Within MACE-MPA-0+D3(BJ) (machine-learned potential), rhombohedral Y2In2AlN5 (R-3m) (remark: without LO-TO splitting) is found to have a highest zone-center phonon of 597 cm-1.